Formula & Symmetry & Case & lab value & Functional & Remark & Formation energy from the elements [eV/atom] \\
\hline
Cu$_{3}$PAs & P-6m2 & - & - & GGA-PBEsol & - & 0.21 \\
InPb$_{2}$N & P6$_{3}$/mmc & - & - & GGA-PBE & - & 0.39 \\
Mn$_{2}$Os$_{5}$B$_{4}$ & Pbam & - & - & GGA-PBE & - & -0.06 \\
InGaAlP3 & P3m1 & - & - & LAK & - & -0.57 \\
Ni3CdGe4Se8 & Pm & - & - & GGA-PBEsol & doubtful: it includes the strain energy of another functional's geometry & -0.13 \\
Hf$_{4}$Se$_{4}$TeS$_{3}$ & - & sheet & - & GGA-PBEsol & - & -1.35 \\
alpha-Ga$_{2}$O$_{3}$ & - & - & Ga2O3 (β, monoclinic, C2/m): formation enthalpy -1089.1 kJ/mol & revPBE & doubtful: it includes the strain energy of another functional's geometry & -1.65 \\
ordered Cd$_{0.5}$Zn$_{0.5}$O & P-4m2 & - & - & GGA-PBE & - & -1.19 \\